Calculated properties

formula & symmetry & system & functional & remark & result \\
\hline
Al(CH3)3I on Al/Sc-terminated Al3Sc(111) & - & - & optB88-vdW//rev-vdW-DF2 & the same calculation in rev-vdW-DF2 missed its lab check; an adsorbate has partly split & ΔE_f [Al(s), CH4(g), HI(g), H2(g) reference] -0.94 eV \\
PtAl & P213 & free-standing 1.2 nm diameter [110] nanowire, 54 atoms per repeat, as Al27Pt27 & DFT-r2SCAN & not checked against measurements & excess energy with respect to bulk at 0 K 0.616 eV/atom; excess energy normalized by the nominal surface area at 0 K 2.05 J m⁻² \\
CaTiO3 (perovskite, 8 f.u. cell, 2 La in place of Ca, 2 Al in place of Ti) & - & one SQS realization, zero-stress geometry, s.g. P1, a ≤ b ≤ c in pseudocubic notation & DFT-PBEsol & not checked against measurements & cell parameter a 3.800 Å; cell length b 3.801 Å; cell length c 3.815 Å; V_f.u. 55.11 Å³ \\
bare TiN(100) & - & ordered monolayer of the amine C6H7N (R-NH2 → RNH2*, R = phenyl), 3.74 molecules per nm², 1 per cell & rev-vdW-DF2 & this kind of calculation missed its lab check & d_SAM (top uncoated-surface atom to top adsorbate atom, excl. H) 5.3 Å \\